DFT results

Cs2CaZn2Se2S2 [C2/m]; r²SCAN+SOC; energy of mixing ΔE_mix (reference states: Cs2CaZn2S4 and Cs2CaZn2Se4, both in space group C2/m) 12.16 meV atom⁻¹